First-principles data

With r2SCAN+SOC, we obtain for ordered YAl2.5In0.5 (space group I4/mmm) a bulk modulus B of 77 GPa. With GGA-PBEsol, we obtain for GaN6Sc5 (space group C2/m) a bulk modulus B of 213 GPa. With GGA-PBE, we obtain for CuAu-type copper indium ditelluride a bulk modulus B of 43 GPa. Measurements on CuInTe2 (chalcopyrite, I-42d) find a bulk modulus of 36 GPa. With PET-OMat-S (machine-learned potential), we obtain for AlC4SiV6 (space group P-6m2) a bulk modulus B of 199 GPa. Calculations on O4ScTi3 (space group Cmmm) with MACE-MPA-0 (machine-learned potential) yield a bulk modulus B of 214 GPa. With SevenNet-l3i5 (machine-learned potential), we obtain for β-tritin tetranitride a bulk modulus B of 105 GPa. Experiment gives Sn3N4 (γ, spinel, Fd-3m) a bulk modulus of 149 GPa (equation of state). Calculations on ordered PbS0.25Se0.25Te0.5 (space group P2/m) with GGA-PBE yield a bulk modulus B of 43 GPa. With r²SCAN, we obtain for CsF4Ga (space group I-4m2) a bulk modulus B of 19 GPa. With MACE-MPA-0+D3(BJ) (machine-learned potential), we obtain for CO6Pb2 (space group C2) a bulk modulus B of 76 GPa. Calculations on As4S3Te3 (space group R3m) with PBE+D3(BJ) yield a bulk modulus B of 45 GPa. With GGA-PBEsol, we obtain for YSi2TaO8 (space group I-4m2) a bulk modulus B of 217 GPa. Calculations on WZrSi2 (space group Pmc21) with SevenNet-0 (machine-learned potential) yield a bulk modulus B of 183 GPa.